Crystal; Case; Theory; Remark; Defect charge q stable over the whole GaN bandgap [e]
substitutional Si on the Ga site near the interface of Si3N4 on the polar faces of GaN; 3.3 Å into the GaN from interface 1, the Ga face, (0001), of GaN against Si3N4; DFT-r2SCAN; "one site in one model; shallow levels aren't counted"; 1
N-vacancy–2F complex near the interface of an Al2SiO5 overlayer on GaN(0001); 1.5 Å into the GaN from interface 1, the Ga face, (0001), of GaN against Al2SiO5; DFT-r2SCAN; "one site in one model; shallow levels aren't counted"; 1